First-principles data

Ni2AgCu2Al5 (space group C2/m, #12), (010) biaxial strain, ε = -2.4% by r²SCAN -> first-shell Ni bond distance (max.) 2.682 Å, strain perpendicular to the (010) plane 1.466 %
LaNiO3 (space group Imma, #74), (001) biaxial strain, ε = -1.5% by r²SCAN -> first-shell Ni bond distance (max.) 1.928 Å, strain perpendicular to the (001) plane 1.454 %